[rigid-ion Morse (force field)] LiZn2ScO4 (space group Ama2) (remark: doubtful: it relaxed to a cell whose proportions differ from the given one's by over 8%): atomic volume = 12.2 Å³/atom
[SevenNet-0 (machine-learned potential)] Ga5Al3N4P4 (space group R3m): atomic volume = 15.6 Å³/atom